Calculated properties

DFT-r2SCAN run on Zn3RuLa2 (No. 166) finished: resistivity times mean free path along worst axis = 15.0 ×10⁻¹⁶ Ω m²